First-principles data

When As substituting for S (next to 1 Hf and 2 Zr) in a sheet of HfZrTaS6 (1 in 18) is calculated with BEEF-vdW, the work function is 5.6 eV. We ran SevenNet-0 (machine-learned potential) on a neutral H vacancy in BaHSI in P63mc (32-atom cell, from the pure elements) and found that its defect formation energy is 1.2 eV. We ran hybrid DFT (HSE06) on RhBiS2 in R-3m and found that its density of states within about 0.4 eV of the Fermi level is 0.128 states/eV per atom, its shear modulus (Hill average) is 24.88 GPa, its Young's modulus (Hill average) is 68.69 GPa, its elastic constant C11 is 147.2 GPa, its elastic constant C12 is 72.17 GPa and its elastic constant C13 is 51.73 GPa. When Na2LiRhH6 in Fm-3m is calculated with DFT (PBEsol), the longitudinal speed of sound in a polycrystal is 5.536 km/s, the transverse speed of sound in a polycrystal is 3.434 km/s and the elastic Debye temperature is 536.1 K. When a neutral molybdenum antisite on the tantalum site (Mo_Ta) (next to 4 Se and 2 Te) in Ta2Mo2Se7Te in Pm (24-atom cell, μi = μi(pure element)) is calculated with SG4 (remark: doubtful: it includes the strain energy of another functional's geometry), the defect formation energy is 0.2 eV. We ran hybrid DFT (HSE06) on the (010) double perovskite Ca2MgWO6 surface (5.6 Å thick film) and found that its electron affinity is 1.5 eV. When a neutral selenium-site vacancy (V_Se) (site 3 of 5) in HfPt4Se10 in P-3m1 (supercell size: 45 atoms) is calculated with HSE06+D3(BJ), the density of states within about 0.4 eV of the Fermi level is 0.162 states/eV per atom. We ran SOGGA on a lithium atom occupying a silver lattice site (Li_Ag) (12-fold site) in Sr2Pt5Ag5 in Pmmm (site fraction 1/10) (remark: doubtful: it includes the strain energy of another functional's geometry) and found that its substitution energy is -0.5 eV. We ran DSH on a tungsten atom occupying an yttrium lattice site (W_Y) in y-Y2Si2O7 (site fraction 1/8) and found that its calculated widest gap near the Fermi level is 5.309 eV, its calculated gap between filled and empty levels is 5.309 eV, its net spin moment of the cell is 3 μB and its largest spin moment on one atom is 1.808 μB. When Cs2UBr6 in Fm-3m is calculated with PBEsol+SOC, the largest spin moment on one atom is 1.655 μB and the largest orbital moment on one atom, in size is 3.262 μB. We ran GLLB-SC on W2S2SeTe in Cm and found that its hole mass (harmonic mean over directions) is 1.027 m_e. When the (11-20) LaTlSeTe surface in R3m (11.2 Å thick film) is calculated with DFT-LDA (remark: doubtful: it includes the strain energy of another functional's geometry), the surface energy is 0.6 J/m². We ran DFT-LDA on CaLa2O2 in I4/mmm and found that its lowest optical phonon at the zone centre (negative if imaginary) is 68.31 cm⁻¹. We ran DFT (r2SCAN) on La2Ag2Sn3 in P21/m and found that its lattice constant a is 4.800 Å, its lattice constant b is 7.532 Å and its lattice constant c is 10.50 Å. We ran DFT (PBEsol) on InAuZrTe3 in P21/m and found that its energy of formation is -0.5 eV per atom. We ran DFT (r2SCAN) on the (100) EuIn4 surface in C2/m (11.1 Å thick film) and found that its work function is 4.0 eV. We ran hybrid DFT (HSE06) on a neutral aluminum-site vacancy (V_Al) (site 1 of 4) in NbMoAg2Al4 in Pmm2 (supercell size: 32 atoms) and found that its density of states within about 0.4 eV of the Fermi level is 0.567 states/eV per atom. We ran DFT (r2SCAN) on a neutral gallium antisite on the lanthanum site (Ga_La) (8-fold site) in La3YGa4 in P4/mmm (32-atom cell, μi = μi(pure element)) and found that its defect formation energy is 1.4 eV. We ran PET-OMat-S (machine-learned potential) on a tellurium atom occupying an antimony lattice site (Te_Sb) in BaMg2SbBi in P3m1 (site fraction 1/9) and found that its substitution energy is -0.6 eV. When the (101) Fe4Pt5Ni surface in P4/mmm (10.6 Å thick film) is calculated with DFT (PBEsol), the work function is 4.8 eV. We ran HISS on a (110) slab of CaNbRh2 (film thickness ~9 Å, plane indexed on the ordered lattice, Sr replacing the outermost Ca atoms) and found that its calculated band gap is 0.0 eV. When Cs2K2HgSb2 in R-3m is calculated with DFT-LDA, the hole mass (harmonic mean over directions) is 1.159 m_e. We ran hybrid DFT (HSE06) on a neutral gallium-site vacancy (V_Ga) (site 1 of 3) in Y2Ir3PdGa4 in P-4m2 (supercell size: 30 atoms) and found that its density of states within about 0.4 eV of the Fermi level is 0.384 states/eV per atom. We ran MS-PBEl on the (110) surface of RuFeAl2 in Fm-3m (8.3 Å film) and found that its density of states within about 0.2 eV of the Fermi level is 0.496 states/eV per atom, its spin polarisation near the Fermi level is -20.06 % and its largest spin moment on one atom is 2.654 μB. We ran DFT (r2SCAN) on a neutral germanium-site vacancy (V_Ge) (9-fold site) in TiNbGe in P-62m (supercell size: 27 atoms) and found that its density of states within about 0.4 eV of the Fermi level is 0.575 states/eV per atom. When Ga2Al3O8 in C2/m is calculated with HISS, the density of states within about 0.4 eV of the Fermi level is 0.288 states/eV per atom. We ran DFT-LDA on an iridium atom occupying a tungsten lattice site (Ir_W) in tetragonal BaWO4 (site fraction 1/4) (remark: doubtful: it includes the strain energy of another functional's geometry) and found that its substitution energy is 8.5 eV. When neutral hydrogen in an interstitial position (H_i) in La10Ge3As3 in P31m (supercell size: 48 atoms) is calculated with DFT (r2SCAN), the largest shift of a host atom is 0.037 Å. When a lithium atom occupying a nickel lattice site (Li_Ni) in Rh2PtNi in P4/mmm (site fraction 1/8) is calculated with DFT (PBEsol), the density of states within about 0.4 eV of the Fermi level is 1.401 states/eV per atom, the spin polarisation near the Fermi level is -16.89 %, the net spin moment of the cell is 11.89 μB and the largest spin moment on one atom is 0.793 μB. When a neutral rhodium-site vacancy (V_Rh) in CaRhGe2 in C2/m (32-atom cell, μi = μi(pure element)) is calculated with hybrid DFT (HSE06) (remark: doubtful: it includes the strain energy of another functional's geometry), the defect formation energy is 2.3 eV. We ran Hartree-Fock on P substituting for C in KC in I41/acd (1 in 16) (remark: doubtful: the cell isn't fully relaxed) and found that its net spin moment of the cell is 1 μB and its largest spin moment on one atom is 0.574 μB. When BaAuSbSe3 in P21/m is calculated with DFT (PBEsol) (remark: without LO-TO splitting), the top optical phonon is 197 cm⁻¹.